At the DFT-r2SCAN level, the cobalt rhodium germanide CoRhGe$_2$ (Pmc2$_1$) shows a mean atomic volume of 14.0 Å3/atom.

According to DFT-r2SCAN, CHfN$_3$Ti$_3$ (R3m) has a formation energy from the elements of -1.70 eV per atom.